Crystal & Space group & Case & Method & Result & experiment \\
\hline
monoclinic LiWO$_{3}$(OH)·H$_{2}$O & P2$_{1}$, No. 4 & - & HSE06 & calculated band gap 3.93 eV & - \\
hexagonal ordered Ba$_{0.75}$Sr$_{0.25}$ & P6$_{3}$/mmc, No. 194 & - & r²SCAN & net magnetic moment μ 0.00 Bohr magnetons per atom & - \\
KTiPSe5 & C2/m & - & HSE06 & calculated band gap 1.64 eV & - \\
NaCl-type cesium fluoride & - & start: r²SCAN & GW (G0W0 from r2SCAN) & calculated band gap 9.05 eV & band gap = 10.0 eV \\
monoclinic As$_{4}$MnPt & P2/m, No. 10 & - & r²SCAN & ΔH$_{f}$ -0.39 eV atom⁻¹ & - \\
monoclinic strontium metavanadate & C2/m, No. 12 & - & DD-r2SCANH with spin-orbit coupling & excess of the smallest direct bandgap over the fundamental bandgap at the DD-r2SCANH level 0.06 eV & - \\
tetragonal LaSiTc & P4/nmm, No. 129 & - & PBEsol & ΔH$_{f}$ -0.59 eV atom⁻¹ & - \\
trigonal F$_{2}$OSr$_{2}$ & P$\bar{3}$m1, No. 164 & - & r²SCAN & ΔH$_{f}$ -3.68 eV atom⁻¹ & - \\
AuTh2N2 (gold thorium nitride) & I4/mmm, #139 & - & PBEsol & transport spin polarisation P$_{t}$ (negative for minority spin) 0.0 % & - \\
ThTcAl & Imm2 & - & r2SCAN+rVV10 & volume per atom 19.8 Å3/atom & - \\
monoclinic potassium iodate & Cm, No. 8 & - & r2SCAN, of the electrons alone, at long wavelengths & index of refraction 1.807; optical birefringence 0.131 & KIO3 (triclinic, P1): refractive index = 1.8343 (single crystal, at 589 nm, greatest principal value, 298 K) \\
orthorhombic Ba$_{4}$ORa$_{2}$ & C222, No. 21 & - & PBEsol & volume per atom 55.0 Å3/atom & - \\
Ba3Au & Immm & - & PBEsol with the coupling to phonons & electronic specific heat coefficient γ 11.39 mJ/(mol K²) & - \\
Ca3TlN (calcium thallium nitride) & P63/mmc, #194 & - & r2SCAN+rVV10 & calculated band gap 0.00 eV & - \\
trigonal BeF$_{12}$Na$_{24}$Te$_{7}$ & P3m1, No. 156 & - & r²SCAN & density 3.35 g/cm³; energy relative to competing phases 8 meV/atom; E$_{coh}$ 3.40 eV atom⁻¹ & - \\
CsCu3O2 & P-3m1 & temperature: 300, bands: hse06, carriers: holes, doping: 19 & strained cells' stresses (r2SCAN) & longitudinal elastic stiffness given to AMSET 34 GPa & - \\
monoclinic potassium nitrate & C2/m, No. 12 & - & r²SCAN & density 2.15 g/cm³; E$_{coh}$ 3.88 eV atom⁻¹ & KNO3 (Pnma): cohesive energy = 1804.1 kJ/mol (enthalpy of atomisation at 298.15 K); KNO3 (saltpeter, Pnma): density = 2.11 g/cm³ (283.8 K) \\
alpha-lithium nitridoborate & - & - & HSE06 & calculated E$_{g}$ (direct) 5.25 eV; density 1.79 g/cm³; energy relative to competing phases -169 meV/atom & Li3BN2 (α, tetragonal, P42212): density = 1.747 g/cm³ (calculated from X-ray cell) \\
tetragonal Mn$_{2}$N$_{2}$Sr & I4/mmm, No. 139 & - & r2SCAN, averaged at 300 K & average effective mass of holes 1.20 mₑ & - \\
rhombohedral As$_{2}$Pb$_{3}$ & R$\bar{3}$m, No. 166 & - & r²SCAN & calculated band gap 0.00 eV & - \\
AuAlGeSe4 & Pccm & - & r²SCAN & density 5.19 g/cm³; energy relative to competing phases 12 meV/atom; E$_{coh}$ 3.51 eV atom⁻¹ & - \\
trigonal Ga$_{3}$Pd$_{2}$ & P$\bar{3}$m1, No. 164 & - & r²SCAN & phonon-limited resistivity at 300 K along the most conductive direction (r2SCAN) 15.58 uOhm cm; resistivity anisotropy ρ$_{max}$/ρ$_{min}$ (r2SCAN) 1.69; r2SCAN electron-phonon resistivity at 77 K in the Ziman approximation 3.43 uOhm cm; phonon-limited temperature coefficient of resistivity α (r2SCAN, 300 K) 0.35 % per K; Drude mean free time of electrons at 300 K from the r2SCAN functional 8.9 fs; ħω_p (r²SCAN) 5.52 eV & - \\
rhombohedral ordered Mg$_{0.4}$Zn$_{0.6}$Se & R3m, No. 160 & start: r²SCAN & G0W0 from r2SCAN & minimum direct G0W0 band gap (r2SCAN starting point) 3.03 eV; offset of the smallest direct gap above the band gap in G0W0 starting from r2SCAN 0.00 eV & - \\
SnS & I41/amd & - & r2SCAN+rVV10 & min. optical phonon freq. (Γ point) -82 cm^-1; maximum zone-center phonon frequency with LO-TO splitting 297 cm^-1 & - \\
WMoO6 & P21 & - & r2SCAN+rVV10 & ΔH$_{f}$ -2.21 eV atom⁻¹ & - \\
orthorhombic Hf$_{2}$LuRu$_{3}$Si$_{3}$ & Ama2, No. 40 & - & r2SCAN+rVV10 & transport spin polarisation P$_{t}$ (negative for minority spin) 0.0 %; v$_{F}$ (rms) 5.25 10⁵ m/s; lowest Drude plasma frequency in any crystal direction 1.44 eV; resistivity × mean free path (ρλ) 21.9 10⁻¹⁶ Ω m²; minimum ρλ over the transport axes 8.7 10⁻¹⁶ Ω m²; (ρλ)_max (worst axis) 94.9 10⁻¹⁶ Ω m² & - \\
Hg2Cd & P6222 & - & r²SCAN & net magnetic moment μ 0.00 Bohr magnetons per atom & - \\
K3TmU3O12 & R-3m & - & r²SCAN & density 6.50 g/cm³; energy relative to competing phases 34 meV/atom & - \\
orthorhombic barium orthotitanate & Cmcm, No. 63 & - & r2SCAN+rVV10 & highest Γ-point phonon frequency without LO–TO splitting 597 cm^-1; position of the strongest Raman peak between 120 and 400 cm⁻¹ 132 cm^-1; differential Raman cross-section per unit volume of the most intense peak between 120 and 400 cm⁻¹ 1169.6 10⁻⁹ per cm and steradian; Raman efficiency summed over all non-longitudinal modes between 120 and 400 cm⁻¹ 2318.6 10⁻⁹ per cm and steradian; peak area of the strongest Raman mode in the 120–400 cm⁻¹ region normalized to the area of the entire spectrum 35 % & - \\
Sc3PbN & Pm-3m & - & PBE & ΔH$_{f}$ -1.04 eV atom⁻¹ & - \\
Ca4Ga2As2S3 & R-3m & - & r²SCAN & calculated band gap 1.01 eV & - \\
SrTl4 & I4/m & wavelength: 800, thickness: 10 & PBEsol, for the best-conducting or the mean polarisation & energy ħω_pl of the lowest plasma resonance (highest-conductivity or mean polarisation) 9.74 eV & - \\